{"compound": "trigonal BaAlSnH", "space_group": "No. 156", "system": "(11-20)-oriented surface, 6.9 Å film", "method": "DFT-LDA", "remark": "doubtful", "work function [eV]": 4.06}
{"compound": "monoclinic Mg4NiO5", "space_group": "No. 12", "method": "DFT (PBEsol)", "Hill shear modulus [GPa]": 117.4, "VRH-averaged elastic modulus E [GPa]": 285.6, "highest spin moment of any atom [Bohr magnetons]": 1.550, "Hill-averaged Poisson ratio": 0.216, "polycrystalline P-wave velocity [km/s]": 8.745, "shear sound speed (polycrystalline) [km/s]": 5.262}